First-principles data

DFT-LDA gives Ba4MoWCr2O12 (I4/mmm) (remark: not the ground state) a formation energy per atom of -2.86 eV atom⁻¹.

MACE-MPA-0 (machine-learned potential) predicts that orthorhombic RbKNb2O6 (Amm2, no. 38) has a formation energy per atom of -2.56 eV atom⁻¹.

GGA-PBEsol predicts that monoclinic Li2NiCuO4 (P2/m, no. 10) has a formation energy per atom of -1.28 eV atom⁻¹.

SevenNet-l3i5 (machine-learned potential) gives tetragonal CsPbICl2 (P4/mmm, no. 123) a formation energy per atom of -1.40 eV atom⁻¹.

GGA-PBE predicts that GeSi2 (I-4m2) has a formation energy per atom of 0.02 eV atom⁻¹.

DFT-LDA gives tetragonal Y2Sc5GaN8 (P4/mmm, no. 123) (remark: doubtful: it includes the strain energy of another functional's geometry) a formation energy per atom of -1.99 eV atom⁻¹.

r²SCAN+rVV10 gives Sc5YN6 (C2/m) (remark: doubtful: it includes the strain energy of another functional's geometry) a formation energy per atom of -2.23 eV atom⁻¹.

SevenNet-l3i5 (machine-learned potential) gives tetragonal PbGeHf2O6 (P4/mmm, no. 123) a formation energy per atom of -2.35 eV atom⁻¹.

PET-OMat-S (machine-learned potential) gives tetragonal MnP4 (I4/mmm, no. 139) (started as I4/mmm) (remark: not the ground state) a formation energy per atom of 0.16 eV atom⁻¹.

PET-MAD-S 1.6 (machine-learned potential) predicts that orthorhombic Na2KS3 (Amm2, no. 38) has a formation energy per atom of -1.06 eV atom⁻¹.

GGA-PBE predicts that cubic MnSe (F-43m, no. 216) (spins ferromagnetic) (remark: doubtful: it includes the strain energy of another functional's geometry) has a formation energy per atom of -0.27 eV atom⁻¹. Experiment gives MnSe (α, Fm-3m) a formation enthalpy of -171.5 kJ/mol (298.15 K).

MACE-MPA-0 (machine-learned potential) predicts that NaCl-type YAs has a formation energy per atom of -1.56 eV atom⁻¹. Measurements on it find a formation enthalpy of -77.4 kcal/mol, or -1.68 eV/atom (NaCl structure).

MACE-MPA-0 (machine-learned potential) gives rhombohedral InGa3Sb4 (R3m, no. 160) a formation energy per atom of -0.14 eV atom⁻¹.

PBE+D2 predicts that trigonal Sc2Ge2Te5 (P-3m1, no. 164) (remark: doubtful: it includes the strain energy of another functional's geometry) has a formation energy per atom of -0.66 eV atom⁻¹.

r²SCAN predicts that weberite-type Y3TaO7 (C2221, no. 20) (remark: doubtful: it includes the strain energy of another functional's geometry) has a formation energy per atom of -3.77 eV atom⁻¹.

AM05 gives trigonal NaCaLaI6 (P312, no. 149) a formation energy per atom of -1.76 eV atom⁻¹.

GGA-PBE gives trigonal TaNbVN3 (P3m1, no. 156) (remark: doubtful: it includes the strain energy of another functional's geometry) a formation energy per atom of -1.05 eV atom⁻¹.

DFT-LDA predicts that rhombohedral HfTa (R-3m, no. 166) has a formation energy per atom of 0.23 eV atom⁻¹.

GGA-PBEsol predicts that Zn2SSe (R3m) has a formation energy per atom of -0.74 eV atom⁻¹.

r²SCAN gives tetragonal NbMnC (I-4m2, no. 119) (remark: doubtful: it includes the strain energy of another functional's geometry) a formation energy per atom of -0.15 eV atom⁻¹.

vdW-DF-cx predicts that rhombohedral In3AlP2Sb2 (R3m, no. 160) (remark: doubtful: it includes the strain energy of another functional's geometry) has a formation energy per atom of -0.09 eV atom⁻¹.

GGA-PBE gives rhombohedral CaCdF2I2 (R-3m, no. 166) a formation energy per atom of -1.77 eV atom⁻¹.

rVV10 gives rhombohedral GaAsP2Se6 (R3, no. 146) a formation energy per atom of -0.09 eV atom⁻¹.

r²SCAN predicts that KSbSe2 (P2/c) (remark: doubtful: it includes the strain energy of another functional's geometry) has a formation energy per atom of -0.81 eV atom⁻¹.

GGA-PBE predicts that orthorhombic Pb2HfTiO6 (Amm2, no. 38) has a formation energy per atom of -2.38 eV atom⁻¹.

WC gives Fe3Si (Pm-3n) (remark: doubtful: it includes the strain energy of another functional's geometry) a formation energy per atom of -0.30 eV atom⁻¹. As measured, Fe3Si (Fm-3m) has a formation enthalpy of -93.8 kJ/mol (298 K).

GGA-PBE predicts that orthorhombic ZrSiO4 (F222, no. 22) has a formation energy per atom of -3.00 eV atom⁻¹. In the lab, ZrSiO4 (phase not stated) shows a formation enthalpy of -2023.8 kJ/mol (298 K).

PET-OMat-S (machine-learned potential) gives monoclinic In3Al5P8 (Cm, no. 8) a formation energy per atom of -0.47 eV atom⁻¹.

GGA-PBEsol gives orthorhombic ScVSn2 (Pmn21, no. 31) (spins ferromagnetic) a formation energy per atom of -0.17 eV atom⁻¹.

PBE+D3(BJ) gives monoclinic BiSbSe3 (C2/m, no. 12) a formation energy per atom of -0.29 eV atom⁻¹.

DFT-LDA gives trigonal ZrGe2SiO8 (P3m1, no. 156) (remark: doubtful: it includes the strain energy of another functional's geometry) a formation energy per atom of -2.46 eV atom⁻¹.

GGA-PBEsol gives tetragonal CsMn2P2 (I4/mmm, no. 139) (remark: doubtful: the run may have ended in a false, metastable or unconverged electronic or spin state) a formation energy per atom of -0.52 eV atom⁻¹.